Calculated properties

Task: estimate the r2SCAN+rVV10 result for the etch step (*Si)2(*SiH)SiH + HCl(g) → (*Si)2SiHCl + *SiH2 (HCl breaking the Si-Si dimer bond; doped with P; P in place of a subsurface Si, two bonds from the site) on Si(100)-(2×1), with one H on each dimer atom (1.18 nm² cell).
Answer: Si-Cl distance at the transition state (a bond that the reaction forms) 3.09 Å, Si-H distance at the transition state (a bond that the reaction forms) 1.71 Å, scissile Cl–H bond length in the transition structure 1.63 Å, TS bond distance of the Si–Si bond cleaved in the reaction 3.16 Å and TS imaginary frequency (lower bound) 576 cm^-1

Q: What does r2SCAN+rVV10 give for the reaction Cl* + Si2H6 → H* + SiH2(SiH3)Cl on Cl-terminated Si₀.₅Ge₀.₅(100)-(2×1) (one Cl per dimer atom) (1.22 nm² periodic slab model) (remark: one random arrangement of the alloy)?
A: The Si–Cl separation at the saddle point for the bond that forms is 2.53 Å, the H–Si separation at the saddle point for the bond that forms is 1.61 Å, the d_TS(Cl–Si) of the bond cleaved in the reaction is 2.34 Å, the d_TS(Si–H) of the bond cleaved in the reaction is 1.74 Å, the lower limit of the transition-state imaginary frequency is 316 cm^-1 and the zero-point energy correction to the transition-state energy relative to the separated reactants is 0.02 eV.

Q: What does r2SCAN+rVV10 give for the etch step (*O)2Si(OH)2 + HCl(g) → (*O)SiCl(OH)2 + *OH (HCl breaking the Si-O back bond) on amorphous SiO₂ surface with 4.1 OH nm⁻² (1.45 nm² cell, Si site starting with 1.60, 1.63, 1.64 and 1.64 Å bonds to O) (remark: one patch of a glass that a learned potential made; one site of one small amorphous model; the surface is metastable, as it has a lower form)?
A: The interatomic Si-Cl distance in the activated complex (bond made by the reaction) is 2.22 Å, the interatomic O-H distance in the activated complex (bond made by the reaction) is 0.99 Å, the Cl-H separation at the saddle point (bond broken in the reaction) is 2.10 Å, the Si-O separation at the saddle point (bond broken in the reaction) is 2.13 Å and the lower bound on the magnitude of the transition-state imaginary frequency is 86 cm^-1.

Task: estimate the r2SCAN+rVV10 result for the reaction Cl* + SiMe3* → SiMe3Cl (ligand's removal by a reducing agent's fragment; following SiMe3Cl → SiMe3* + Cl*; the grafted Si is bonded to one Ir of the surface) on clean (111) surface of Ir (1.02 nm² simulation cell).
Answer: R(Si-Cl) in the transition-state geometry, new bond 2.44 Å, TS bond length of the Si–Ir bond that is cleaved 4.29 Å, TS bond length r(Cl–Ir), shortest of 3 bonds broken in the reaction 2.35 Å, TS bond length r(Cl–Ir), longest of 3 bonds broken in the reaction 3.67 Å and lower bound on the TS imaginary frequency 148 cm^-1